Ti₂GaGe₃ (Amm2, #38), +0.8% biaxial strain parallel to (001)
functional: DFT-PBEsol
lowest zone-centre optic mode frequency (negative when imaginary): 102.1 1/cm